formula  system  theory  remark  result
Mo-on-Al substitution near the interface between an amorphous Al2O3 overlayer and a MoS2 monolayer  2.3 Å into the amorphous Al2O3 from interface 1, at a site bonded to 4 O, Fermi level at the VBM of monolayer MoS2, against bcc Mo and fcc Al  r2SCAN+rVV10  one site in one model; includes a wider rearrangement of the stack; not converged with the cell's size; a broken-symmetry spin state; its depth differs with its charge; not checked against measurements  defect formation energy in charge state -1 8.17 eV
SiF4 + GeH2 → GeH2FSiF3 (insertion, gas phase)  -  ωB97M-V//ωB97X-D3(BJ)  this method missed its lab check on activation energies  enthalpic barrier at 298 K from infinitely separated reactants along the singlet reaction path 41.2 kJ mol⁻¹
one Ge interstitial in phosphorus-doped silica glass with one P per eight Si  charge +2, Fermi level at mid-gap, mean over cells' lowest sites  r2SCAN  not checked against measurements; the glass is a bond-switching model  heat of solution relative to bulk Ge 2.97 eV; solution energy relative to a free germanium atom -0.91 eV
OH/H-terminated Si(100)-(2×1) (one of each per dimer, all OH on the same side of the row) after replacement of 0.8 OH per nm² by Cl  recoil ejection of SiCl from the surface, kick along the outward normal to the group SiCl as a whole, which has 3 Si-Si bonds to the surface and whose Si lies 2.10 Å below the highest atom, 1.18 nm² cell at 0 K  PBEsol on r2SCAN geometries  the same calculation in r2SCAN missed its lab check on differences between elements' cohesive energies  neutral SiCl removal energy at frozen geometry 6.34 eV
gas-phase ion-pair formation e⁻ + PtMe3(NH2) → PtMe3⁺ + NH2⁻ + e⁻  -  r2SCAN-D4//ωB97X-D3(BJ)  not checked against measurements  0 K thermochemical threshold energy 8.43 eV
amorphous gallium-zinc oxide (1:5 Ga:Zn)  O atom (bonded to 1 Ga and 2 Zn; 2.79 Å from the defect) at interstitial H (charge -1; as a hydroxyl; nearest metals Ga at 2.4 Å, Zn at 2.4 Å, Zn at 2.8 Å, Zn at 3.0 Å and Zn at 3.1 Å)  LAK on r2SCAN geometries  such values missed their lab check; a learned potential made the glass; metals trap two of the electrons, and in HSE06 such forms are almost never as stable as charge +1; includes a lasting rearrangement of the glass  ¹⁷O quadrupole coupling constant (C_Q) 5.00 MHz
α-cristobalite SiO2(101) with 4.9 single silanols per nm²  etch step (*O)3SiCl + H2O(g) → (*O)2SiCl(OH) + *OH (H2O breaking the Si-O back bond), 1.63 nm² cell  transition-state theory on RPBE//r2SCAN+rVV10  r2SCAN+rVV10 missed its lab check on barriers; a higher saddle may lie on the way  log10 of the rate constant in s⁻¹ for passage from the adsorbed state through the TS at 25 °C -18.1; log10 of the rate constant in s⁻¹ for passage from the adsorbed state through the TS at 250 °C -4.9; log10 of the rate constant in s⁻¹ for passage from the adsorbed state through the TS at 600 °C 2.0
a-In–Ga–Zn–O with cation ratio In:Ga:Zn = 2:3:1  O atom (bonded to 1 In and 2 Ga; 2.82 Å from the defect) at an O vacancy (charge +2; the missing O was bonded to 2 In and 2 Ga; nearest metals Ga at 2.1 Å, In at 2.3 Å, Ga at 2.4 Å, In at 2.7 Å and Ga at 3.3 Å)  LAK on r2SCAN geometries  such values missed their lab check; a learned potential made the glass  ¹⁷O quadrupole coupling constant (C_Q) -4.77 MHz